Simulation summary

Calculations on CsKGe2I6 (R3m) with r2SCAN (remark: doubtful: the cell and its end members may not have kept one structure) yield an enthalpy of mixing ΔH_mix from the R3m end members CsGeI3 and KGeI3 of 1.254 meV/atom.